Simulation summary

formula & symmetry & case & theory & remark & result \\
\hline
ordered Bi$_2$S$_{0.5}$Se$_{2.5}$ & C2/m & sheet, layer count 1 & PBE+D3(BJ) & - & mean distance to the nearest neighbour 2.884 Å; height between the outermost atoms 7.026 Å; lattice constant a 4.101 Å; lattice constant b 7.101 Å \\
FeB$_2$ & Pnma & (100) surface plane, 9.6 Å thick film & r²SCAN & - & mean distance to the nearest neighbour 1.798 Å; distance between the film's outermost nuclei 8.360 Å; shortest distance between two atoms 1.651 Å \\
ordered Ta$_{0.8}$Nb$_{0.2}$C & C2/m & (100) surface plane, 13.7 Å thick film & PBE & - & mean distance to the nearest neighbour 2.140 Å; distance between the film's outermost nuclei 12.48 Å; shortest distance between two atoms 2.021 Å \\
TiZr$_2$N$_3$ & Immm & (001) surface plane, 4.7 Å thick film & PBEsol & - & mean distance to the nearest neighbour 2.144 Å; distance between the film's outermost nuclei 2.928 Å; shortest distance between two atoms 2.140 Å \\
FeB-type ZrSi & - & (010) surface plane, 7.6 Å thick film & PBE & - & mean distance to the nearest neighbour 2.558 Å; distance between the film's outermost nuclei 5.817 Å; shortest distance between two atoms 2.410 Å \\
Sb8Te3S9 & - & sheet & PBE & - & mean distance to the nearest neighbour 2.586 Å; height between the outermost atoms 5.148 Å; lattice constant a 7.939 Å; lattice constant b 11.19 Å; mean distance from Te to its 3 nearest neighbours 3.061 Å; mean distance from S to its 3 nearest neighbours 2.711 Å \\
MnW & Cmmm & (010) surface plane, 6.4 Å thick film & PBEsol & - & mean distance to the nearest neighbour 2.529 Å; distance between the film's outermost nuclei 4.282 Å; shortest distance between two atoms 2.504 Å \\
ordered In$_{0.5}$Ga$_{0.5}$Bi & P-4m2 & (001) surface plane, 9.6 Å thick film & PBEsol & - & mean distance to the nearest neighbour 2.972 Å; distance between the film's outermost nuclei 8.302 Å; shortest distance between two atoms 2.947 Å \\
SbBr$_3$ & C2/m & sheet, number of layers: 4 & PBE+D3(BJ) & - & mean distance to the nearest neighbour 2.825 Å; height between the outermost atoms 22.57 Å; mean spacing of the layers 6.420 Å \\
Al$_2$NiRu & P4/mmm & (110) surface plane, 10.5 Å thick film & PBEsol & - & mean distance to the nearest neighbour 2.487 Å; distance between the film's outermost nuclei 8.425 Å; shortest distance between two atoms 2.414 Å \\
CaCdAsCl & P-6m2 & (11-20) surface plane, 9.3 Å thick film & PBE & - & mean distance to the nearest neighbour 2.648 Å; distance between the film's outermost nuclei 7.662 Å; shortest distance between two atoms 2.582 Å \\
GaAlN2 & P3m1 & (11-20) surface, 6.3 Å film & PBE & - & mean distance to the nearest neighbour 1.855 Å; distance between the film's outermost nuclei 4.870 Å; shortest distance between two atoms 1.804 Å \\
TiS$_2$ & I-42d & (110) surface plane, 7.6 Å thick film & PBEsol & doubtful: the cells may differ in a second way, such as a distortion that only some of them made, so their differences needn't come from the stated change & mean distance to the nearest neighbour 2.262 Å; distance between the film's outermost nuclei 5.139 Å; shortest distance between two atoms 2.200 Å \\
orthorhombic NiTiSi & - & (100) surface plane, 9.2 Å thick film & PBE & - & mean distance to the nearest neighbour 2.380 Å; distance between the film's outermost nuclei 8.878 Å; shortest distance between two atoms 2.238 Å \\
PbTe & - & (010) film, roughly 8 Å in thickness, outermost Te sites occupied by Se & PBEsol & - & mean distance to the nearest neighbour 3.001 Å; height between the outermost atoms 5.706 Å; distance from a replaced site to the nearest atom of the rest of the film 2.986 Å \\
FeB-type TiSi & Pnma & (001) surface, 5.0 Å film & PBEsol & - & mean distance to the nearest neighbour 2.456 Å; distance between the film's outermost nuclei 4.309 Å; shortest distance between two atoms 2.373 Å \\
ordered Rb$_{0.5}$Li$_{0.5}$F & C2/c & (001) surface plane, 11.6 Å thick film & PBEsol & - & mean distance to the nearest neighbour 2.045 Å; distance between the film's outermost nuclei 10.49 Å; shortest distance between two atoms 1.746 Å \\
GaIn$_2$AsSb$_2$ & Imm2 & (010) surface plane, 8.6 Å thick film & r²SCAN & - & mean distance to the nearest neighbour 2.787 Å; distance between the film's outermost nuclei 6.100 Å; shortest distance between two atoms 2.624 Å \\
Ga$_3$AsP$_2$ & Cmc2$_1$ & (100) surface plane, 17.5 Å thick film & PBEsol & - & mean distance to the nearest neighbour 2.351 Å; distance between the film's outermost nuclei 15.90 Å; shortest distance between two atoms 2.293 Å \\
NiFe$_4$ & - & (001) film, roughly 7 Å in thickness, outermost Fe sites occupied by Ru & PBE & - & mean distance to the nearest neighbour 2.462 Å; height between the outermost atoms 5.659 Å; distance from a replaced site to the nearest atom of the rest of the film 2.456 Å \\
MgBe2As2 & P-3m1 & (11-20) surface, 11.3 Å film & r²SCAN & - & mean distance to the nearest neighbour 2.337 Å; distance between the film's outermost nuclei 9.741 Å; shortest distance between two atoms 2.201 Å \\
ZnCdMgO$_3$ & P2$_1$/m & (100) surface plane, 16.4 Å thick film & r²SCAN & - & mean distance to the nearest neighbour 2.103 Å; distance between the film's outermost nuclei 15.55 Å; shortest distance between two atoms 1.911 Å \\
bcc Fe & Im-3m & (110) surface plane, 4.0 Å thick film & PBE & - & mean distance to the nearest neighbour 2.424 Å; distance between the film's outermost nuclei 1.967 Å; shortest distance between two atoms 2.424 Å \\
PtSTe & P3m1 & (11-20) surface plane, 3.8 Å thick film & PBEsol & - & mean distance to the nearest neighbour 2.294 Å; distance between the film's outermost nuclei 2.959 Å; shortest distance between two atoms 2.220 Å \\
WC-type CrC & - & (11-20) surface plane, 8.0 Å thick film & PBEsol & doubtful & mean distance to the nearest neighbour 1.958 Å; distance between the film's outermost nuclei 6.515 Å; shortest distance between two atoms 1.871 Å \\
wurtzite GaN & P63mc & (10-10) surface, 13.8 Å film & PBEsol & - & mean distance to the nearest neighbour 1.901 Å; distance between the film's outermost nuclei 11.90 Å; shortest distance between two atoms 1.810 Å \\
Ta2W & Fmmm & (100) surface, 9.7 Å film & PBEsol & - & mean distance to the nearest neighbour 2.662 Å; distance between the film's outermost nuclei 7.871 Å; shortest distance between two atoms 2.615 Å \\
TiWC$_2$ & - & (11-20) film, approx. thickness: 8 Å, orientation: {110} (parent cubic basis), substitution: Hf for outermost Ti & PBEsol & - & mean distance to the nearest neighbour 2.086 Å; height between the outermost atoms 6.281 Å; distance from a replaced site to the nearest atom of the rest of the film 2.159 Å \\
Cu3Au-type Zn$_3$Ti & - & (111) surface plane, 8.9 Å thick film & PBEsol & - & mean distance to the nearest neighbour 2.615 Å; distance between the film's outermost nuclei 6.817 Å; shortest distance between two atoms 2.598 Å \\
NiAs-type CuSn & P6$_3$/mmc & (10-10) surface plane, 10.6 Å thick film & LDA & - & mean distance to the nearest neighbour 2.538 Å; distance between the film's outermost nuclei 8.993 Å; shortest distance between two atoms 2.464 Å \\
NaO2 & Pnnm & (010) surface, 8.3 Å film & PBEsol & - & mean distance to the nearest neighbour 1.663 Å; distance between the film's outermost nuclei 6.582 Å; shortest distance between two atoms 1.333 Å \\
Zr & - & (0001) film, about 13 Å thick, with Sc for the outermost Zr & PBEsol & - & mean distance to the nearest neighbour 3.091 Å; height between the outermost atoms 10.06 Å; distance from a replaced site to the nearest atom of the rest of the film 3.075 Å \\